transition-state theory on HSE06-D3(BJ)//r2SCAN+rVV10 with a CCSD(T) cluster correction predicts that the etch step (*Si)(*SiH)SiF2 + HCl(g) → (*Si)SiClF2 + *SiH2 (HCl breaking the Si-Si chain bond; once the site has reacted with 1 HF) on Si(110) with a single hydrogen atom chemisorbed on each first-layer silicon atom (1.25 nm² cell) (remark: r2SCAN+rVV10 missed its lab check on barriers) has a log10 of the rate of crossing the barrier in s⁻¹ (from the gas at 1 Torr, per free site, 25 °C) of -22.1, a log10 of the rate of crossing the barrier in s⁻¹ (from the gas at 1 Torr, per free site, 250 °C) of -11.4, a log10 of the rate of crossing the barrier in s⁻¹ (from the gas at 1 Torr, per free site, 600 °C) of -5.6, a log10 of the rate constant of crossing the barrier in s⁻¹ (from the adsorbed state, 25 °C) of -15.6 and a log10 of the rate constant of crossing the barrier in s⁻¹ (from the adsorbed state, 250 °C) of -3.9. transition-state theory on HSE06-D3(BJ)//r2SCAN+rVV10 predicts that the etch step (*O)4Si + HF(g) → (*O)3SiF + *OH (HF breaking the Si-O back bond) on bare α-quartz SiO2(0001), closed by siloxane bridges (1.44 nm² cell) (remark: r2SCAN+rVV10 missed its lab check on barriers; a higher saddle may lie on the way) has a log10 of the rate of crossing the barrier in s⁻¹ (from the gas at 1 Torr, per free site, 25 °C) of -27.3, a log10 of the rate of crossing the barrier in s⁻¹ (from the gas at 1 Torr, per free site, 250 °C) of -14.7, a log10 of the rate of crossing the barrier in s⁻¹ (from the gas at 1 Torr, per free site, 600 °C) of -8.0, a log10 of the rate constant of crossing the barrier in s⁻¹ (from the adsorbed state, 25 °C) of -21.5 and a log10 of the rate constant of crossing the barrier in s⁻¹ (from the adsorbed state, 250 °C) of -7.6.